Computed values

1. ReMoO6 (rhenium molybdenum oxide) in P4/nmm, #129, Nb_{Re} defect, 1 in 4: PET-OMAD-S (machine-learned potential) (remark: doubtful) substitution energy -2.4 eV